Calculated properties

freestanding ZnO thin film with (0001) orientation and 10 cation layers derived from the wurtzite structure (P63mc), 2×2 cell, with 1 × (O²⁻ added on the positive face and O²⁻ taken off on the negative face) per 36 Å² cell by r2SCAN+rVV10 (remark: not checked against measurements; unsure, as the film's gap is nearly or fully closed in r2SCAN+rVV10; rough) -> energy of a triplet state above the singlet 1.9 eV